tetragonal LiBiF4 (I4_1/amd) was studied in r2SCAN, where its hole mass (harmonic mean over directions) equals 3.248 m_e.
hexagonal FeGe (P6/mmm) was studied in vdW-DF-cx, where its energy of formation equals -0.09 eV per atom.